zircon-type ZrSiO₄, tungsten substituting for silicon by r2SCAN with HSE06 band edges (remark: spin-orbit coupling matters here, and is left out; less sure for a partly filled d or f shell; an unsure finite-size correction; the carriers may be the host's own; a charge may not be stable; the host's gap may be too narrow) -> (−3/−4) transition level above the valence band 5.91 eV, (−3/−4) transition level below the conduction band 0.54 eV
amorphous Ga-Zn-O with Ga:Zn = 2:1, O atom (bonded to 1 Ga and 2 Zn; 3.98 Å from the defect) at interstitial H (charge +1; as a hydroxyl; nearest metals Ga at 2.4 Å, Zn at 2.5 Å, Ga at 2.5 Å, Ga at 2.6 Å and Zn at 3.3 Å) by r²SCAN (remark: such values missed their lab check; a learned potential made the glass) -> ¹⁷O C_Q 5.62 MHz, ηQ 0.15
FeSi2 (space group P4/mmm), randomly placed Si atoms on Fe sites, 6.2 per 100 lattice sites, or 19% of the Fe sites, begun with parallel moments by PBEsol (remark: a cell changed shape, which a film might not allow) -> mass density 4.56 g cm⁻³, volume dilatation referred to a perfect lattice of as many sites (uncertain by no less than 0.5 percentage points) 6.1 %
Mo (space group Im-3m), cleavage through a sheet of Be on Mo sites in the (100) plane, 2.52 Be per nm² or 1 per 4 primitive cells of the plane, neutral cell, cut between atomic planes 1.58 Å apart by PBEsol on rescaled r2SCAN geometries (remark: the same calculation in r2SCAN missed its lab check; may be of another magnetic state) -> segregation energy per Be atom from the bulk to the relaxed fracture surface (negative for an embrittler) -1.49 eV, relative change in relaxed cleavage energy compared with the pristine crystal -8.6 %